Calculated properties

| Crystal | Symmetry | Case | Theory | Remark | Result |
|---|---|---|---|---|---|
| (001) Y6AuAg5 surface | P2/m, No. 10 | 7.6 Å film | HSE06 | doubtful | density of states within about 0.2 eV of the Fermi energy 0.751 states/eV per atom |
| CoPt3Ni2 | C2/m | (100) surface, 12.9 Å film | HSE06 | - | density of states within about 0.2 eV of the Fermi energy 0.249 states/eV per atom; spin polarisation of the electronic states near the Fermi level 6.24 %; largest on-site spin moment 2.450 μ_B |
| (100) FeCo4Ni8 surface | C2/m, No. 12 | 7.8 Å film | PBEsol | - | density of states within about 0.2 eV of the Fermi energy 1.278 states/eV per atom; spin polarisation of the electronic states near the Fermi level -71.28 %; largest on-site spin moment 2.661 μ_B |
| (110) RuPtP surface | F-43m, No. 216 | 11.8 Å film | r2SCAN | doubtful | density of states within about 0.2 eV of the Fermi energy 0.488 states/eV per atom |
| Pd6SiSb2 | P-62m, No. 189 | - | PBEsol | - | density of states within about 0.2 eV of the Fermi energy 0.373 states/eV per atom; Hill shear modulus 36.44 GPa; E_Hill 101.5 GPa; C11 226.7 GPa; C12 145.3 GPa; C13 136.7 GPa |
| (100) BaScP surface | P4/nmm, No. 129 | 10.5 Å film | HSE06 | - | density of states within about 0.2 eV of the Fermi energy 0.753 states/eV per atom |
| (100) Au2Zn3 surface | Fdd2, No. 43 | 9.2 Å film | SG4 | - | density of states within about 0.2 eV of the Fermi energy 0.314 states/eV per atom |
| NbS2 | R-3m | sheet, 2 layers | r2SCAN+D3(BJ) | - | density of states within about 0.2 eV of the Fermi energy 0.613 states/eV per atom |
| BaMg2Ag2Ga2 | R-3m, No. 166 | - | HSE06 | - | density of states within about 0.2 eV of the Fermi energy 0.452 states/eV per atom |
| (001) Fe2Al surface | I4_1/amd, No. 141 | 16.7 Å film | LDA | - | density of states within about 0.2 eV of the Fermi energy 0.855 states/eV per atom; spin polarisation of the electronic states near the Fermi level -48.42 %; largest on-site spin moment 2.280 μ_B |
| (100) La2RuZn4 surface | P4/nmm, No. 129 | 3.5 Å film | optPBE-vdW | - | density of states within about 0.2 eV of the Fermi energy 0.788 states/eV per atom |
| Co3Pt4Ni2 | - | (100) film, about 8 Å thick (on the ordered crystal's own axes), with Al for the outermost Pt | HSE06 | - | density of states within about 0.2 eV of the Fermi energy 0.275 states/eV per atom; spin polarisation of the electronic states near the Fermi level 3.85 %; largest on-site spin moment 2.317 μ_B |